First-principles data

Crystal, Symmetry, Case, Functional, Remark, E_f [eV]
trigonal ZrTi3Zn8, P3m1, "neutral Va_Ti center (next to 4 Ti and 12 Zn), 36-site supercell, all Δμ = 0 relative to the elemental phases", MACE-MPA-0 (machine-learned potential), -, 1.95
monoclinic Rb4NiO4, C2/m, "neutral Va_Ni center, 36-site supercell, all Δμ = 0 relative to the elemental phases", HSE, doubtful: it includes the strain energy of another functional's geometry, 6.12
Ti3WGeSi7, P2, "neutral Si vacancy (site 6 of 7), 36-atom cell, from the pure elements", GGA-PBEsol, -, 2.54
tetragonal Pt3Cu2Al10, I4/mmm, "neutral H_i center, 30-site supercell, all Δμ = 0 relative to the elemental phases", GGA-PBEsol, -, 0.45
tetragonal MgSc14Hf, P4/mmm, "neutral Va_Sc center (site 4 of 5), 32-site supercell, all Δμ = 0 relative to the elemental phases", r²SCAN, -, 2.06
monoclinic Ir6CoNi, C2/m, "neutral Co_Ir center (next to 1 Co, 8 Ir and 3 Ni), 32-site supercell, all Δμ = 0 relative to the elemental phases", r²SCAN, doubtful: it includes the strain energy of another functional's geometry, -0.03
tetragonal BiNbO4, I41/a, "neutral Va_Nb center, 24-site supercell, all Δμ = 0 relative to the elemental phases", GGA-PBEsol, doubtful, 13.39
tetragonal Ti2NbZn, I4/mmm, "neutral N_i center, 36-site supercell, all Δμ = 0 relative to the elemental phases", r2SCAN+rVV10+SOC, -, -3.02
tetragonal Fe4TiSi3, P4/mmm, "neutral Si_Ti center, 32-site supercell, all Δμ = 0 relative to the elemental phases", DFT-LDA, doubtful: it includes the strain energy of another functional's geometry, 1.02
monoclinic TaVMo8Si6, C2, "neutral vanadium antisite on the Si site (next to 8 Mo and 2 Si), 32-site supercell, all Δμ = 0 relative to the elemental phases", vdW-DF-cx, doubtful: it includes the strain energy of another functional's geometry, 1.68
Au12CuIn3, P4/mmm, "neutral Cu-on-In antisite (site 1 of 2), 32-atom cell, from the pure elements", r²SCAN, -, 0.52
tetragonal Sc8SnSb5, I-4, "neutral Sn_Sb center (site 2 of 2), 28-site supercell, all Δμ = 0 relative to the elemental phases", r2SCAN+rVV10+SOC, doubtful: it includes the strain energy of another functional's geometry, 0.63
ThZrTiO6, Cm, "neutral Ti-on-Th antisite, 36-atom cell, from the pure elements", GGA-PBEsol, -, 4.00
KBaHgSb, F-43m, "neutral Ba-on-K antisite, 32-atom cell, from the pure elements", PET-MAD-S 1.6 (machine-learned potential), -, -1.09
trigonal CaLaAl2Si2, P-3m1, "neutral Va_Ca center, 24-site supercell, all Δμ = 0 relative to the elemental phases", MACE-MPA-0 (machine-learned potential), -, 2.51
tetragonal PtNi3Al4, I4/mmm, "neutral Va_Al center, 32-site supercell, all Δμ = 0 relative to the elemental phases", PET-OMAD-S (machine-learned potential), -, 2.08